Calculated properties

1. α-cristobalite SiO<sub>2</sub>(101) with a single-silanol surface concentration of 4.9 × 10¹⁴ cm⁻², reaction Si-O-H* + InMe3 → Si-O-InMe2* + CH4 (next cycle's ligand exchange; following O-H* + SiCl4 → O-SiCl3* + HCl and then O-SiCl3* + H2O → O-SiCl2(OH)* + HCl and then O-SiCl2(OH)* + H2O → O-SiCl(OH)2* + HCl and then O-SiCl(OH)2* + H2O → O-Si(OH)3* + HCl; the grafted Si is bonded to one O of the surface), 1.63 nm² cell: HSE06-D3(BJ)//r2SCAN+rVV10 with a CCSD(T) cluster correction (remark: not checked against measurements) adsorption energy before reaction (negative if bound) -0.94 eV, reaction energy (from the separated reactants to the separated products) -1.58 eV, reaction energy (from the separated reactants to the adsorbed products, before desorption) -1.74 eV, desorption energy of the gaseous product 0.16 eV
2. H-Ge(111) surface with each top Ge atom singly terminated, etch step (*Ge)SiCl3 + HCl(g) → *GeH + SiCl4(g) (HCl breaking the last Si-Ge back bond), 1.25 nm² cell: r2SCAN+rVV10 (remark: not checked against measurements) adsorption energy before reaction (negative if bound) -0.20 eV, reaction energy (from the separated reactants to the separated products) -0.33 eV, reaction energy (from the separated reactants to the adsorbed products, before desorption) -0.59 eV, desorption energy of the gaseous product 0.26 eV
3. H-Si(111) surface with each top Si atom singly terminated, etch step I2(g) → I (on a further Si) + I (on a further Si), with the surface's Si-Si parted, and Si-H formed (the first reaction of I2 near the Si-Si back bond of (*Si)3SiI), 1.15 nm² cell: HSE06-D3(BJ)//r2SCAN+rVV10 (remark: not checked against measurements) adsorption energy before reaction (negative if bound) -0.49 eV, reaction energy (from the separated reactants to the product) 0.12 eV
4. GaN(0001) with three Cl for every four top Ga atoms, ligand transfer Cl* + Al(CH3)3 → CH3* + AlCl(CH3)2, which hands CH3 to a top Ga atom (originally bonded to 3 N and 2 Cl), 1.05 nm² cell: HSE06-D3(BJ)//r2SCAN+rVV10 (remark: not checked against measurements; the polar slab has an unscreened field) adsorption energy before reaction (negative if bound) -0.78 eV, reaction energy (from the separated reactants to the adsorbed products, before desorption) -1.17 eV
5. (0001) surface of β-Si<sub>3</sub>N<sub>4</sub> covered with 6.0 Cl/nm² and 6.0 NH/nm², etch step Cl2(g) → Cl (near the surface, with no covalent bond to it) + Cl (on the site's own Si), with the surface's Si-Cl parted, which frees Cl, where Cl isn't free, but shares its unpaired electron with Cl, 2.6 Å away (the first reaction of Cl2 near the Si-N back bond (to *N) of (*N)2(*NH)SiCl), 1.50 nm² cell: rev-vdW-DF2//r2SCAN+rVV10 (remark: not checked against measurements) adsorption energy before reaction (negative if bound) -0.18 eV, reaction energy (from the separated reactants to the product) 1.87 eV